Computed values

| formula | system | functional | O–Si distance in the transition state, breaking bond [Å] | TS imaginary mode frequency with a frozen slab (absolute value) [1/cm] | Bader charge on the adsorbate in the transition state (net) [e] | zero-point energy correction to the forward activation energy [eV] |
|---|---|---|---|---|---|---|
| surface step SiCl2OH(ads) → SiCl2(ads) + OH(ads) on CsCl-structured RuSi(110) with mixed Ru/Si termination | - | rev-vdW-DF2 | 3.09 | 18 | -0.56 | -0.02 |
| fragmentation of surface-bound SiHOCH(CH2N(CH3)2)(CH3) into SiH and 1-dimethylamino-2-propanolate (dmap) adsorbates on NiSi2(111) with silicon termination | dmap: 1-dimethylamino-2-propoxide | rev-vdW-DF2 | 2.30 | 156 | -0.60 | -0.04 |
| detachment of acac from SiH in SiHOC(CH3)(CHC(CH3)(O))* on Ru(0001), with both fragments remaining adsorbed | acac: acetylacetonate | rev-vdW-DF2 | 2.63 | 90 | -0.47 | -0.03 |
| the reaction SiCl2OH* → SiCl2* + OH* on Si-terminated hexagonal MoSi2(10-11) | - | rev-vdW-DF2 | 2.40 | 154 | -0.80 | -0.03 |